Simulation summary

monolayer MoSSe (Se side down) on Zr(0001) was studied in r2SCAN+rVV10 with HSE06 band edges (remark: this method failed a lab check: a barrier's change between two contacts, against spectra), where its Schottky barrier to the conduction band equals 0.679 eV and its Schottky barrier to the valence band equals 1.269 eV.

orthorhombic chrome carbide (001) deposited on orthorhombic Ba$_3$P$_4$(010) was studied in r2SCAN+rVV10 with HSE06 band edges (remark: this method failed a lab check: a barrier's change between two metals on one substrate), where its Schottky barrier to the conduction band equals 0.13 eV and its Schottky barrier to the valence band equals 0.94 eV.

Within r2SCAN with HSE06 band edges, an Y$_3$Si$_5$/silicon(001) stack, with Pd segregation (remark: this method failed its lab check) is found to have a Schottky barrier to the conduction band of 0.41 eV and a Schottky barrier to the valence band of 0.71 eV.

Within r2SCAN+rVV10 with HSE06 band edges, titanium disilicide (111) (Fddd) deposited on monoclinic hafnium trisulfide (001) (remark: this method failed a lab check: a barrier's change between two metals on one substrate) is found to have a Schottky barrier to the conduction band of 0.22 eV and a Schottky barrier to the valence band of 1.72 eV.

a gold/germanium(001) stack was studied in r2SCAN with HSE06 band edges, where its Schottky barrier to the conduction band equals 0.68 eV and its Schottky barrier to the valence band equals -0.03 eV. As measured, Au on Ge has a Schottky barrier for electrons of 0.59 eV (300 K, n-type, highest reported value) and a Schottky barrier for holes of 0.07 eV.

cubic hafnium nitride (100) deposited on rhombohedral copper indium oxide (01-12) was studied in r2SCAN+rVV10 with HSE06 band edges (remark: this method failed a lab check: a barrier's change between two metals on one substrate), where its Schottky barrier to the conduction band equals -0.22 eV and its Schottky barrier to the valence band equals 1.91 eV.

the zinc metatitanate (0001) (ilmenite type)–iridium(001) interface was studied in r2SCAN+rVV10 with HSE06 band edges, where its Schottky barrier to the conduction band equals 2.28 eV.

orthorhombic hafnium monosilicide (001) deposited on rhombohedral Al$_6$Ge$_5$(11-20) was studied in r2SCAN+rVV10 with HSE06 band edges (remark: this method failed a lab check: a barrier's change between two metals on one substrate), where its Schottky barrier to the conduction band equals 0.56 eV and its Schottky barrier to the valence band equals 0.24 eV.

Within r2SCAN meta-GGA, C_Si at the IrSi(001)/Si(111) interface (impurity sheet density 1.3×10¹⁴ cm⁻²) (remark: another sort of site lies lower; an idealized interface; this method failed its lab check) is found to have an n-type SBH of 0.61 eV and a barrier height for hole injection from the contact of 0.17 eV.

tetragonal Ti$_5$Se$_4$(100) deposited on cubic ruthenium monosilicide (110) was studied in r2SCAN+rVV10 with HSE06 band edges (remark: this method failed a lab check: a barrier's change between two metals on one substrate), where its Schottky barrier to the conduction band equals 0.43 eV and its Schottky barrier to the valence band equals 0.27 eV.

Within r2SCAN+rVV10 with HSE06 band edges, Cu(111) on HfGeO4(001) (scheelite structure) is found to have a Schottky barrier to the conduction band of 1.66 eV.

Within HSE06 hybrid DFT, substitutional Si on the Ga site at the Pt(001)/GaAs(001) interface (impurity sheet density 1.56×10¹⁴ cm⁻²) (remark: a lone dopant may differ; an idealized interface; the same calculation in r2SCAN failed its lab check on Si and Ge) is found to have an n-type SBH of 0.78 eV and a barrier height for hole injection from the contact of 0.57 eV.

Within r2SCAN with HSE06 band edges, an Ir$_2$Si/silicon(111) stack, with S segregation (remark: this method failed its lab check) is found to have a Schottky barrier to the conduction band of 0.64 eV and a Schottky barrier to the valence band of 0.48 eV.

Within r2SCAN+rVV10 with HSE06 band edges, monoclinic Ta$_6$S(10-1) deposited on monoclinic hafnium triselenide (001) (remark: this method failed a lab check: a barrier's change between two metals on one substrate) is found to have a Schottky barrier to the conduction band of -0.02 eV and a Schottky barrier to the valence band of 0.85 eV.

Within r2SCAN with HSE06 band edges, a trinickel silicide/silicon(111) stack, with Hf segregation (remark: this method failed its lab check) is found to have a Schottky barrier to the conduction band of 0.49 eV and a Schottky barrier to the valence band of 0.63 eV.

cubic cobalt(111) deposited on trigonal GST(0001) was studied in r2SCAN+rVV10 with HSE06 band edges (remark: this method failed a lab check: a barrier's change between two metals on one substrate), where its Schottky barrier to the conduction band equals -0.07 eV and its Schottky barrier to the valence band equals 0.40 eV.

a Cr$_3$Ge/O-terminated diamond(110) stack was studied in r2SCAN with HSE06 band edges (remark: this method failed its lab check), where its Schottky barrier to the conduction band equals 3.07 eV and its Schottky barrier to the valence band equals 2.22 eV.

Within r2SCAN with HSE06 band edges, Pt5Ga3 on ZnO(000-1) (remark: this method failed its lab check) is found to have a Schottky barrier to the conduction band of 0.36 eV and a Schottky barrier to the valence band of 2.14 eV.

cubic TmAu(110) deposited on trigonal gallium arsenate (01-12) was studied in r2SCAN+rVV10 with HSE06 band edges (remark: this method failed a lab check: a barrier's change between two metals on one substrate; 4f levels left out), where its Schottky barrier to the conduction band equals 0.64 eV and its Schottky barrier to the valence band equals 4.67 eV.

Within HSE06 hybrid DFT, substitutional In on the Ga site at the Pd(001)/GaAs(001) interface (impurity sheet density 1.56×10¹⁴ cm⁻²) (remark: an idealized interface; the same calculation in r2SCAN failed its lab check on Si and Ge) is found to have an n-type SBH of 0.81 eV and a barrier height for hole injection from the contact of 0.54 eV.

Within r2SCAN+rVV10 with HSE06 band edges, P63/mmc Hf(10-10) on P2/c ZnWO4(010) (remark: this method failed a lab check: a barrier's change between two metals on one substrate) is found to have a Schottky barrier to the conduction band of 0.21 eV and a Schottky barrier to the valence band of 4.14 eV.

Within r2SCAN with HSE06 band edges, Au on BeTe(110) (remark: this method failed a lab check: a barrier's change between two contacts on one III–V crystal; this method failed a lab check: a barrier's change between two nitrides or other such compounds on Si or Ge) is found to have a Schottky barrier to the conduction band of 1.67 eV and a Schottky barrier to the valence band of 0.74 eV.

Within r2SCAN with HSE06 band edges, MgAu on Si(001) (remark: this method failed its lab check) is found to have a Schottky barrier to the conduction band of 0.49 eV and a Schottky barrier to the valence band of 0.63 eV.

Within r2SCAN+rVV10 with HSE06 band edges, cubic TmTl(110) deposited on cubic dysprosium oxide (110) (remark: this method failed a lab check: a barrier's change between two metals on one substrate; 4f levels left out) is found to have a Schottky barrier to the conduction band of 0.60 eV and a Schottky barrier to the valence band of 4.89 eV.

a nickel disilicide/silicon(001) stack, with Zn segregation was studied in r2SCAN with HSE06 band edges (remark: this method failed its lab check), where its Schottky barrier to the conduction band equals 0.50 eV and its Schottky barrier to the valence band equals 0.62 eV.

orthorhombic scandium monogermanide (001) deposited on trigonal praseodymium oxyselenide (0001) was studied in r2SCAN+rVV10 with HSE06 band edges (remark: this method failed a lab check: a barrier's change between two metals on one substrate; 4f levels left out), where its Schottky barrier to the conduction band equals 1.03 eV and its Schottky barrier to the valence band equals 1.97 eV.

Within r2SCAN+rVV10 with HSE06 band edges, tetragonal titanium trialuminide (112) deposited on rhombohedral rhodium trifluoride (01-12) (remark: this method failed a lab check: a barrier's change between two metals on one substrate) is found to have a Schottky barrier to the conduction band of 1.24 eV and a Schottky barrier to the valence band of 1.97 eV.

Within r2SCAN+rVV10 with HSE06 band edges, Pm-3m YbHg(100) on Ibam SiSe2(010) (remark: this method failed a lab check: a barrier's change between two metals on one substrate) is found to have a Schottky barrier to the conduction band of 0.83 eV and a Schottky barrier to the valence band of 1.83 eV.

HfRh3 on CdTe(110) was studied in r2SCAN with HSE06 band edges (remark: this method failed its lab check), where its Schottky barrier to the conduction band equals 0.22 eV and its Schottky barrier to the valence band equals 1.03 eV.

Pnma MoGe2(001) on Fm-3m Li2Se(110) was studied in r2SCAN+rVV10 with HSE06 band edges (remark: this method failed a lab check: a barrier's change between two metals on one substrate), where its Schottky barrier to the conduction band equals 1.34 eV and its Schottky barrier to the valence band equals 2.34 eV.

Within HSE06 hybrid DFT, Sb_Si at the NiSi(212)/Si(001) interface (impurity sheet density 1.69×10¹⁴ cm⁻²) (remark: a lone dopant may differ; an idealized interface; the same calculation in r2SCAN failed its lab check) is found to have an n-type SBH of 0.54 eV and a barrier height for hole injection from the contact of 0.61 eV.

1L-WSi$_2$N$_4$ on a CuZn(110) electrode was studied in r2SCAN+rVV10 with HSE06 band edges (remark: this method failed a lab check: a barrier's change between two contacts, against spectra), where its Schottky barrier to the conduction band equals 1.472 eV and its Schottky barrier to the valence band equals 1.222 eV.